{"formula": "V2Cr3", "sg": "I4/mmm", "case": "neutral Cr-on-V antisite, 25-atom cell", "xc": "SCAN+rVV10", "DOS near EF (about ±0.4 eV) [states/eV per atom]": 0.673}
{"formula": "Ta2WCo9", "sg": "P-3m1", "xc": "vdW-DF3-opt1", "DOS near EF (about ±0.4 eV) [states/eV per atom]": 0.963}
{"formula": "TaNb2Rh3", "sg": "P4/mmm", "case": "W substituting for Ta, 1 in 4", "xc": "r2SCAN+rVV10", "DOS near EF (about ±0.4 eV) [states/eV per atom]": 0.744}
{"formula": "TaPt3Se8", "sg": "P-3m1", "case": "S substituting for Se (site 2 of 4), 1 in 24", "xc": "OFR2", "DOS near EF (about ±0.4 eV) [states/eV per atom]": 0.244}
{"formula": "Zr4N", "sg": "Pm-3m", "case": "substitutional C on the N site, site fraction 1/8", "xc": "r2SCAN+rVV10", "DOS near EF (about ±0.4 eV) [states/eV per atom]": 0.816}
{"formula": "PtTa2Te6", "sg": "C2/m", "xc": "optB88-vdW", "DOS near EF (about ±0.4 eV) [states/eV per atom]": 0.275}
{"formula": "silver(I) fluoride", "sg": "P6_3/mmc", "xc": "DFT (PBEsol)", "DOS near EF (about ±0.4 eV) [states/eV per atom]": 0.550}
{"formula": "Ru2IrCo", "sg": "P-6m2", "case": "substitutional Pt on the Co site, 12.5% Pt doping", "xc": "DFT (PBEsol)", "DOS near EF (about ±0.4 eV) [states/eV per atom]": 1.073, "spin polarisation near the Fermi level [%]": 0.35}
{"formula": "Fe5CoPd4", "sg": "Pmmm", "xc": "hybrid DFT (HSE06)", "remark": "doubtful: the cells may be in different spin or electronic states, so their differences needn't come from the stated change", "DOS near EF (about ±0.4 eV) [states/eV per atom]": 0.361, "spin polarisation near the Fermi level [%]": -47.79}
{"formula": "MgNi6Ga8", "sg": "R-3", "xc": "r2SCAN-L", "DOS near EF (about ±0.4 eV) [states/eV per atom]": 0.334}
{"formula": "ordered Zr0.4Ti0.6N", "sg": "Immm", "case": "neutral vacant Ti site (site 1 of 2), 50-site supercell", "xc": "hybrid DFT (HSE06)", "DOS near EF (about ±0.4 eV) [states/eV per atom]": 0.303}
{"formula": "Mo3SnS6Se2", "sg": "P3m1", "case": "As substituting for S (site 2 of 6), 1 in 18", "xc": "rVV10", "DOS near EF (about ±0.4 eV) [states/eV per atom]": 0.166}
{"formula": "Ca3InNSb2", "sg": "Immm", "case": "substitutional Ge on the Sb site, site fraction 1/10", "xc": "r2SCAN+SOC", "DOS near EF (about ±0.4 eV) [states/eV per atom]": 0.247}
{"formula": "Ti3GaCN", "sg": "P-3m1", "case": "neutral Ti vacancy (next to 6 N), 48-atom cell", "xc": "hybrid DFT (HSE06)", "DOS near EF (about ±0.4 eV) [states/eV per atom]": 0.273}
{"formula": "NbWMo2Te8", "sg": "P-6m2", "case": "Se substituting for Te (site 1 of 4), 1 in 32", "xc": "DFT-LDA", "remark": "doubtful: the cells may differ in a second way, such as a distortion that only some of them made, so their differences needn't come from the stated change", "DOS near EF (about ±0.4 eV) [states/eV per atom]": 0.323}
{"formula": "Sr2Rh3CuGa4", "sg": "P-4m2", "case": "neutral Ga-on-Rh antisite (5-fold site), 30-atom cell", "xc": "vdW-DF3-opt1", "DOS near EF (about ±0.4 eV) [states/eV per atom]": 0.529}
{"formula": "Ti2Ge", "sg": "I4/mcm", "case": "substitutional Al on the Ge site, site fraction 1/8", "xc": "r2SCAN+SOC", "DOS near EF (about ±0.4 eV) [states/eV per atom]": 0.638}
{"formula": "Pt2PdZn4", "sg": "I4/mmm", "case": "Cd substituting for Zn, 1 in 16", "xc": "hybrid DFT (HSE06)", "DOS near EF (about ±0.4 eV) [states/eV per atom]": 0.215}
{"formula": "AlB6P5As2", "sg": "Cm", "case": "neutral antisite Al on the P sublattice (site 2 of 5), 42-site supercell", "xc": "DFT (r2SCAN)", "DOS near EF (about ±0.4 eV) [states/eV per atom]": 0.085}
{"formula": "Nb2F5", "sg": "Im-3m", "case": "neutral F vacancy (site 2 of 2), 42-atom cell", "xc": "DFT (PBEsol)", "remark": "doubtful: the average over energy may be far from the value at the Fermi level itself, and can even change the other way", "DOS near EF (about ±0.4 eV) [states/eV per atom]": 0.187}
{"formula": "V15Ru", "sg": "Pm-3m", "xc": "hybrid DFT (HSE06)", "DOS near EF (about ±0.4 eV) [states/eV per atom]": 1.167}
{"formula": "La2Pd4InAl3", "sg": "C222", "case": "neutral antisite In on the La sublattice, 30-site supercell", "xc": "OFR2", "DOS near EF (about ±0.4 eV) [states/eV per atom]": 0.587}
{"formula": "L10 NbIr", "case": "substitutional Al on the Nb site, 25% Al doping", "xc": "r2SCAN+SOC", "DOS near EF (about ±0.4 eV) [states/eV per atom]": 0.654}
{"formula": "Sc3PtAu2In3", "sg": "P31m", "case": "Cu substituting for Au, 1 in 6", "xc": "DFT (r2SCAN)", "DOS near EF (about ±0.4 eV) [states/eV per atom]": 0.433}